compound	symmetry	system	functional	remark	result
Pb2FeNbO6	Fm-3m	-	PBEsol	not the ground state	average DOS within approximately ±0.4 eV of the Fermi level 0.190 states/eV per atom; maximum phonon frequency at Γ (simulation cell) 764.6 cm-1
trigonal Ge3Pb2Si	P3m1	-	MS-PBEl	-	average DOS within approximately ±0.4 eV of the Fermi level 0.136 states/eV per atom
Si	Cmmm	-	HSE06	-	average DOS within approximately ±0.4 eV of the Fermi level 0.309 states/eV per atom; maximum phonon frequency at Γ (simulation cell) 360.8 cm-1
Sc3Co2Zn	P4/mmm	-	LDA	-	average DOS within approximately ±0.4 eV of the Fermi level 0.662 states/eV per atom; highest spin moment of any atom 0.000 Bohr magnetons
hexagonal Al2CaPt3	P6/mmm	-	r2SCAN+D3(BJ)-ATM	doubtful	average DOS within approximately ±0.4 eV of the Fermi level 0.246 states/eV per atom
CoPt3Si8	Cmmm	-	optB86b-vdW	-	average DOS within approximately ±0.4 eV of the Fermi level 0.201 states/eV per atom
tetragonal C6MoTa2V3	P4mm	-	HSE06	-	average DOS within approximately ±0.4 eV of the Fermi level 0.348 states/eV per atom
trigonal BiCsF6K	P3m1	-	HSE06	doubtful: the average over energy may be far from the value at the Fermi level itself, and can even change the other way	average DOS within approximately ±0.4 eV of the Fermi level 0.291 states/eV per atom
cubic Al4Mn	Im-3m	-	r2SCAN	-	average DOS within approximately ±0.4 eV of the Fermi level 0.302 states/eV per atom; maximum phonon frequency at Γ (simulation cell) 424.1 cm-1; highest spin moment of any atom 1.942 Bohr magnetons
tetragonal Pt2RuSc3	P4/mmm	-	SG4	-	average DOS within approximately ±0.4 eV of the Fermi level 0.418 states/eV per atom
tetragonal CdMgSr10	I4/mmm	in the Ca10MgCd lattice	PBEsol	-	average DOS within approximately ±0.4 eV of the Fermi level 1.154 states/eV per atom
AlC2Ta3 MAX phase	-	8 GPa	LDA	-	average DOS within approximately ±0.4 eV of the Fermi level 0.178 states/eV per atom
trigonal Lu2N3Zr	P-3m1	-	HSE12	-	average DOS within approximately ±0.4 eV of the Fermi level 0.138 states/eV per atom
orthorhombic Bi3Hf4Sb3Sn2	Fmm2	-	LDA	-	average DOS within approximately ±0.4 eV of the Fermi level 0.404 states/eV per atom
monoclinic AsIn6P3Sb2	C2/m	-	LDA	-	average DOS within approximately ±0.4 eV of the Fermi level 0.453 states/eV per atom
monoclinic Au3CaSi6Sr2	C2/m	-	PBEsol	-	average DOS within approximately ±0.4 eV of the Fermi level 0.282 states/eV per atom
orthorhombic BiFe2O8Sb	Immm	-	LDA	-	average DOS within approximately ±0.4 eV of the Fermi level 0.427 states/eV per atom; highest spin moment of any atom 3.679 Bohr magnetons
rhombohedral CaRh6Sr3Zn2	R3m	-	SG4	-	average DOS within approximately ±0.4 eV of the Fermi level 0.909 states/eV per atom; Sr2Rh3Zn–Ca2Rh3Zn mixing energy (R-3m endmembers as reference) 4.441 meV atom⁻¹
Co8RhPt	P4/m	-	r2SCAN	-	average DOS within approximately ±0.4 eV of the Fermi level 0.856 states/eV per atom; spin polarisation in the vicinity of the Fermi level -68.32 %; maximum phonon frequency at Γ (simulation cell) 245.8 cm-1; highest spin moment of any atom 2.028 Bohr magnetons; Co4Pt–Co4Rh mixing energy (I4/m endmembers as reference) 1.608 meV atom⁻¹
cubic Cr4GaPdS8	F-43m	-	PBEsol	-	average DOS within approximately ±0.4 eV of the Fermi level 0.449 states/eV per atom; spin polarisation in the vicinity of the Fermi level 62.84 %; modulus of rigidity (Hill average) 14.78 GPa; isotropic Young's modulus in the Voigt–Reuss–Hill (VRH) scheme 42.32 GPa; elastic stiffness c11 109.7 GPa; elastic stiffness c12 100.7 GPa
HfW4VN6	P3m1	on the lattice of HfTi4VN6	HSE06	-	average DOS within approximately ±0.4 eV of the Fermi level 0.402 states/eV per atom
Sr2Ag8ZnHg	P-6m2	-	optB88-vdW	-	average DOS within approximately ±0.4 eV of the Fermi level 0.378 states/eV per atom; maximum phonon frequency at Γ (simulation cell) 216.2 cm-1
trigonal CTiV	P3m1	(3+3) SL	TM	doubtful: the cell isn't fully relaxed	average DOS within approximately ±0.4 eV of the Fermi level 0.792 states/eV per atom
tetragonal MnPtRhTa	I-4m2	-	r2SCAN	-	average DOS within approximately ±0.4 eV of the Fermi level 0.570 states/eV per atom; maximum phonon frequency at Γ (simulation cell) 224.8 cm-1; highest spin moment of any atom 3.937 Bohr magnetons